First-principles data

At the optB88-vdW level, Pt2Se3S (P2/m) (remark: doubtful: it includes the strain energy of another functional's geometry) shows an energy of mixing from PtS2 and PtSe2 in the R-3m structure of 4.531 meV/atom.